Calculated properties

formula, system, theory, remark, result
clean rutile-SnO2(110) slab, "Cl atom (bonded to Sn of the surface) of reacted SiMe3Cl (split into C3H9Si (on O) and Cl (on Sn)), coverage 0.78 × 10¹⁴ cm⁻²", r²SCAN ΔSCF on r²SCAN+rVV10 geometries, "its lab check passed, but had no case like this; other products may be lower", BE(Cl 2p3/2) relative to E_vac of the surface prior to adsorption (single-line experimental calibration) 204.27 eV
m-ZrO2, "pair made of a C substitutional on O and an Y substitutional on Zr (C_O–Y_Zr), charge state +2, 3-fold coordinated O site, C1 symmetry", PBEsol at r²SCAN's lattice, -, mean C–O distance (defect C to 2 O neighbours) 1.385 Å
"Si0.5Ge0.5(100), with OH on each dimer's Si and H on its Ge, on alternate sides of the row", "band of the Si-O stretch of O bonded to Hf and Si (mixed with the Hf-O stretch of O bonded to Hf and Si; one mode per cell) at the reacting site after the step O-H* + HfCl4 → O-HfCl3* + HCl, 1.2 nm² cell", PBEsol, one random arrangement of the alloy; the product may have lower forms, mean internuclear distance r of the bonds taking part in the stretch 1.682 Å
amorphous ternary oxide containing gallium and zinc in a mole ratio of 1 to 1, "Ga atom (bonded to 5 O at 1.90 to 2.09 Å), defect-free quenched configuration #7", LAK on r²SCAN geometries, such values missed their lab check; a learned potential made the glass, gallium-71 quadrupolar coupling C_Q -18.7 MHz
a-InGaZnO (In:Ga:Zn = 2:1:3), "O atom (neighbours Zn at 1.92 Å (which has 4 O), Ga at 2.07 Å (5 O), Zn at 2.24 Å (5 O), In at 2.30 Å (5 O), In at 2.34 Å (5 O); 2.88 Å from the defect) at an O vacancy (charge +2; the missing O was bonded to 3 In and 1 Zn; nearest metals In at 2.3 Å, In at 2.3 Å, In at 2.4 Å, Zn at 2.8 Å and Zn at 3.3 Å)", HSE06 ΔSCF on r²SCAN geometries, "not checked against measurements; a learned potential made the glass; without the cell's charged background, about 0.2 eV higher per unit of positive charge", oxygen 1s core-level binding energy minus its mean value in the film without defects 0.23 eV
quartz-type GeO2, "S substitutional on O (S_O), net spin moment: 0 μB for charge +2, 1 μB for charge +1, metastable defect configuration for charge +2", r²SCAN, the same atoms are lower as another defect; from an extrapolated curve; such values missed their lab check, energy released on relaxing charge state +2 from the equilibrium geometry of charge state +1 to its own 1.66 eV
"bare, unpassivated (100) TiN", "N atom (bonded to 2 C and Zr, and to Ti of the surface; N-C 1.46 Å, N-Zr 2.20 Å, N-surface Ti 2.27 Å) of intact adsorbed ZrCp(NMe2)3, coverage 0.86 × 10¹⁴ cm⁻²", RPBE ΔSCF on r²SCAN+rVV10 geometries, not checked against measurements, "core-level N 1s binding-energy shift (relative to N bonded to 2 C and Zr in gaseous ZrCp(NMe2)3, a mean over 3 such atoms, after adding the adsorbate-free surface's work function) -0.87 eV"
heavily doped GaAs (F-43m) with 3.12% substitution of Ga by Al ([Al] = 6.9×10²⁰ cm⁻³), "neutral dopants on a regular lattice, r2SCAN cell of the dopant-free crystal, SOC off", HSE06 on r²SCAN geometries, not checked against measurements, "zone-folding-corrected conduction-band group velocity relative to the undoped band's, at the Fermi level that one electron per dopant would give 0.99; Bloch character of the unfolded conduction band at the filling level for one electron per dopant atom 99 %; Al character of the conduction band at the Fermi level corresponding to one electron per dopant 0.8 %; projected weight of the undoped conduction band on the atom to be replaced, at the level one electron per dopant would reach 1.9 %"
a bilayer of GaSe-type Ga2SSe (Se-Ga-Ga-S from the bottom) on GaSe-type Ga2SSe (S-Ga-Ga-Se from the bottom) midway between AbbA BccB and AbbA CaaC stacking, "sites lettered from the bottom, anions in capitals", r²SCAN+rVV10, not checked against measurements, E − E(AbbA BccB) 12.19 meV per unit cell; interlayer separation measured between the facing planes of atoms 3.437 Å
the gas-phase silylation Pt(CH3)2(cod) + SiH2Cl2 → Pt(SiHCl2)(CH3)(cod) + CH4, "cod: 1,5-cyclooctadiene", ωB97X-D3(BJ), -, "TS entropy at 298 K and 1 bar relative to separated reactants (singlet pathway, step 1 of 2) -190.5 J/(mol K); ZPE correction to the TS enthalpy relative to the isolated reactants (singlet surface, step 1 of 2) 6.1 kJ mol⁻¹"
amorphous Ga-Zn oxide (Ga:Zn = 5:1), "Ga atom (bonded to 4 O; to 5 O without the defect; 2.43 Å from the defect) at an O vacancy (charge +2; the missing O was bonded to 3 Ga; nearest metals Ga at 1.7 Å, Ga at 2.4 Å, Ga at 2.7 Å, Ga at 2.9 Å and Ga at 3.2 Å)", LAK on r²SCAN geometries, such values missed their lab check; a learned potential made the glass, gallium-71 quadrupolar coupling C_Q 21.5 MHz
the aqueous equilibrium [Au(C2HO4)(H2O)3]²⁺ ⇌ [Au(C2O4)(H2O)2]⁺ + H2O + H⁺, "ligand, in any protonation state: oxalate", DLPNO-CCSD(T)/CBS//B3LYP-D4 plus ωB97M-V/SMD solvation with no outer waters and a literature proton hydration energy, the same calculation in ωB97M-V/SMD missed its lab check; the method's mean absolute error on like measurements is 4.4 log units, "dissociation constant (pKa, 25 °C) -22.6"
"bare, unpassivated (100) MgO", "N atom (bonded to 2 C and Zr, and to Mg of the surface; N-C 1.46 Å, N-Zr 2.17 Å, N-surface Mg 2.29 Å; one of 2 alike) of intact adsorbed Zr(NMe2)4, coverage 0.71 × 10¹⁴ cm⁻²", PBEsol ΔSCF on r²SCAN+rVV10 geometries, not checked against measurements, ΔE_b(N 1s) vs. gas-phase Zr[N(CH3)2]4 (N bonded to 2 C and Zr) -0.53 eV
bare Cu(100), "surface Cu atom (bonded to 8 Cu, and to Al of the adsorbate; level with the adsorbate-free surface's top heavy atom; one of 3 alike) beside the adsorbed product of the step AlMe3 → AlMe2* + Me*, coverage 0.99 per nm²", r²SCAN on r²SCAN+rVV10 geometries, the product may have lower forms, "Q_Bader of Cu (ground state) -0.27 e; net Bader charge of the core-ionized copper atom, core-hole charge included 0.19 e; CLS_max − CLS_min for Cu 2p3/2 over like atoms (initial state) 0.12 eV"
bare amorphous Al2O3, "recoil ejection of O from the surface, kick along the outward normal to the O atom, which has 3 O-Al bonds to the surface and lies 0.71 Å below the highest atom, 1.11 nm² cell at 0 K", r²SCAN, a learned potential made the glass, ⟨d(O-Al)⟩ to the surface before the kick 1.83 Å; q_Bader of the kicked O (before the kick) -1.64 e; pre-recoil average Bader net charge of the aluminum atoms bonded to it 2.48 e
InN:O (P6₃mc) with [O] = 8.9×10²⁰ cm⁻³ (2.78% of N sites), "neutral dopants on a regular lattice, r2SCAN cell of the dopant-free crystal, SOC off", TASK on r²SCAN geometries, the same calculation in HSE06 missed its lab check, "E_F − E_V 2.031 eV; increase in the optical gap ΔE_g,opt 1.609 eV; m*_e,opt 0.393 mₑ; Drude plasma frequency 1.77 eV"
a-HfF4, "ligand transfer F* + SnCl4 → Cl* + SnFCl3, which hands Cl to a top Hf atom (originally bonded to 6 F), lateral cell area of 1.39 nm²", r²SCAN+rVV10, one site of one small amorphous model, equilibrium length of the newly formed Cl-Hf bond in the optimized product structure 2.32 Å
α-cristobalite SiO2(101) slab with 4.9 single Si–OH groups per square nanometer of surface, "reaction O-Ti(C5H5)(NMe2)2* + H2O → O-Ti(C5H5)(NMe2)(OH)* + HNMe2 (co-reactant's ligand exchange; following O-H* + TiCp(NMe2)3 → O-Ti(C5H5)(NMe2)2* + HNMe2; the grafted Ti is bonded to one O of the surface), periodic cell with a 1.63 nm² cross section", transition-state theory on r²SCAN+rVV10, this method missed its lab check on barriers; a higher saddle may lie on the way; a lower path may exist, "log10 k for the surface reaction of the adsorbed reactant (k in s⁻¹, 300 °C) 6.3; log10 k for the surface reaction of the adsorbed reactant (k in s⁻¹, 400 °C) 7.3"
reaction [Ge(C2H3O2)(OH)5]²⁻ + C2H4O2 ⇌ [Ge(C2H3O2)2(OH)4]²⁻ + H2O in aqueous solution, "ligand, in any protonation state: acetate", PBE0-D3(BJ)/SMD//B3LYP-D4 with 12 explicit outer waters, "not checked against measurements, and ωB97M-V/SMD's mean absolute error on binding constants is 2.5 log units", log K value for the reaction at 25 °C 1.5
GaP, "P monovacancy (V_P), total magnetization (μB): 0 for q = +3, 1 for q = +2", HISS + one-dimensional multiphonon theory with HSE06 coupling, "one charge is never the lowest (negative U); such values missed their lab check badly, and real capture can be far faster", "direct multiphonon hole capture cross-section at room temperature, charge state +2 4.2e-20 cm²"
HCOOH* dissociation into HCO* and OH* on Ir(211) with 9.1 preadsorbed CO per nm², simulation cell of 1.09 nm² in the surface plane, optB88-vdW//rev-vdW-DF2, the same calculation in rev-vdW-DF2 missed its lab check on clean surfaces' barriers, "activation energy (E_a) relative to the adsorbed reactant state 1.22 eV; reverse barrier referenced to the products adsorbed separately 0.67 eV; transition-state energy referenced to the vapor-phase reactant 0.54 eV; transition-state energy relative to that on the clean surface, both referenced to the gas phase 1.19 eV"
gas-phase abstraction Rh(EtCp)(chd) + CH3 → Rh(cyclo[C(CHCH3)CHCHCHCH])(chd) + CH4, "chd: 1,3-cyclohexadiene", ωB97X-D3(BJ), -, entropy change of the reaction at 298 K and 1 bar 10.8 J/(mol K); ΔZPE_rxn 1.4 kJ mol⁻¹
the reaction Ta(CH3)3Cl2* → Ta(CH2)(CH3)2Cl2* + H* on Si-terminated TaSi2(10-12) precovered with 6.5 I per nm², 1.53 nm² cell, optB88-vdW//rev-vdW-DF2, "the same calculation in rev-vdW-DF2 missed its lab check on clean surfaces' barriers; the surface itself rearranges; the layer rearranges into a higher form than its reference, and a lower one may exist; the search may have missed a lower arrangement of the layer; it binds differently on the clean surface", "transition-state energy relative to that on the clean surface, both referenced to the gas phase 2.38 eV"
Sc in place of one W atom 3.1 Å below the W(100) surface, -, BEEF-vdW on rescaled rev-vdW-DF2 geometries, the same calculation in rev-vdW-DF2 missed its lab check on pure metals, Sc_W defect formation energy with chemical potentials from solid Sc and solid W 0.18 eV; segregation energy E_seg with respect to the same type of site at a depth of 4.6 Å (negative if this site is favoured) -0.50 eV